[HSE06 hybrid DFT] ordered Na2AgP0.5Sb0.5 (Amm2): calculated widest band gap in the vicinity of the Fermi level = 1.147 eV, calculated energy gap between occupied and unoccupied states = 1.147 eV
[HSE06 hybrid DFT] In2Al3P2As3 (Cm): calculated widest band gap in the vicinity of the Fermi level = 2.010 eV, calculated energy gap between occupied and unoccupied states = 2.010 eV